DFT results

We ran optPBE-vdW on the (010) facet of monoclinic YPdGe2 in P21/m (8.5 Å film) (remark: doubtful: it includes the strain energy of another functional's geometry) and found that its surface energy is 0.9 J m⁻².